Simulation summary

hcp Cd, shear strain of +3% between the [0001] and [11-20] directions by GGA-PBEsol (remark: without LO-TO splitting) -> top zone-centre optical mode 104 1/cm
rhombohedral ordered AlP0.5As0.5 [R-3m] by GGA-PBEsol (remark: without LO-TO splitting) -> top zone-centre optical mode 323 1/cm